rev-vdW-DF2 gives MoVSe4 [P-6m2] a density of 6.316 g/cm³, a mean distance to the nearest neighbour of 2.516 Å, a lattice constant a of 3.311 Å, a lattice constant c of 12.81 Å and a mean distance from the Se site to its 3 nearest neighbours of 2.516 Å.
PBEsol predicts that trigonal CN3NbW3 [P3m1, no. 156] (constrained to the VW3CN3 lattice) has a mean distance to the nearest neighbour of 2.142 Å and a mean distance from the Nb site to its 6 nearest neighbours of 2.200 Å.
PBE+D3(BJ) gives trigonal AlInN2 [P3m1, no. 156] (uniaxial strain ∥ [0001]: -3%) a mean electron effective mass of 0.15 electron masses.
PBE predicts that monoclinic Ge [C2/m, no. 12] has a density of states within about 0.4 eV of the Fermi level of 0.436 states/eV per atom.
PBE gives ilmenite NaO3Sb (biaxially strained by +1.2% in the (0001) plane) a theoretical smallest direct gap of 2.601 eV. When unstrained NaO3Sb (ilmenite, R-3) is measured, the band gap is 3.6 eV.
PBEsol gives orthorhombic CoMnNi2 [Pmmm, no. 47] (+1% strain along the [100] axis, no transverse cell relaxation) a mean distance to the nearest neighbour of 2.443 Å, a shortest distance from Co to its first shell of neighbours of 2.465 Å and a longest distance from Co to its first shell of neighbours of 2.486 Å.
LDA+U predicts that monoclinic HfN2OSi [P21, no. 4] has a volume of 15.2 Å³ per atom.
PBE+D3(BJ) predicts that ZrTiS4 [P-3m1] has a volume of 19.9 Å³ per atom.
LDA gives PtCrO2 [R-3m] (remark: not the ground state) a net magnetic moment of 0.74 μB per atom.
PBE gives fcc Fe [Fm-3m] (remark: not the ground state) a net magnetic moment of 1.02 μB per atom. Experimentally, Fe (fcc, Fm-3m) has a saturation moment per atom of 2.5 μB (film, metastable fcc, epitaxial, high-spin, lattice constant 3.65 A).
PET-MAD-S 1.6 (machine-learned potential) gives MgZn [P-6m2] (-0.75% biaxial strain in the (0001) plane) a volume of 17.8 Å³ per atom.
PBEsol predicts that tetragonal NbO8Sc2Ta [I-4, no. 82] (biaxially strained by -2% in the (001) plane) has a mean electron effective mass of 2.91 electron masses.
PBE predicts that SiAl2 [P-3m1] has a volume of 15.7 Å³ per atom.
PBE gives orthorhombic Cr4Ga6TiZr5 [Amm2, no. 38] a largest spin moment on one atom of 1.980 μB.
LDA gives tetragonal MgPb2S6Sn3 [P4/mmm, no. 123] (remark: doubtful: it includes the strain energy of another functional's geometry) a formation energy of -0.67 eV per atom.
PBE+U predicts that rhombohedral Cu3LiO2 [R-3m, no. 166] has a volume of 13.5 Å³ per atom.
PBEsol predicts that CuPt-ordered AsIn2P (+1% strain along the [0001] axis, no transverse cell relaxation) (remark: without LO-TO splitting) has a highest zone-center phonon frequency of 295 cm⁻¹.
r²SCAN predicts that orthorhombic FeMn5Sn2 [Amm2, no. 38] has a density of states within about 0.2 eV of the Fermi level of 0.794 states/eV per atom, a spin polarisation near the Fermi level of -12.41 % and a largest spin moment on one atom of 2.761 μB.
PET-OMat-S (machine-learned potential) gives hexagonal AlInO3 [P63/mmc, no. 194] (uniaxial strain ∥ [0001]: +1%) a volume of 11.3 Å³ per atom.
r²SCAN gives orthorhombic Co2NiSi3Ti3 [Amm2, no. 38] ((001)-plane biaxial strain: +2.25%, cell clamped out of plane) a density of states within about 0.2 eV of the Fermi level of 0.683 states/eV per atom.
LDA predicts that MgO [P63/mmc] (remark: doubtful: it includes the strain energy of another functional's geometry) has an energy relative to the wurtzite structure of 482.4 meV/atom.
r²SCAN gives tetragonal AlGaIn2Sb4 [P-4m2, no. 115] (+3% strain along the [001] axis, no transverse cell relaxation) a mean distance to the nearest neighbour of 2.749 Å, a shortest distance from Ga to its first shell of neighbours of 2.715 Å and a longest distance from Ga to its first shell of neighbours of 2.715 Å.
MS2 gives Cu2InGaO4 [P-3m1] (+2% biaxial strain in the (10-10) plane) (remark: doubtful: the gap is so narrow that the bands may be crossed or inverted) a theoretical smallest direct gap of 1.027 eV.
PBEsol predicts that orthorhombic NbP2Ta [Imm2, no. 44] (biaxially strained by +2% in the (001) plane) (remark: without LO-TO splitting) has a highest zone-center phonon frequency of 393 cm⁻¹.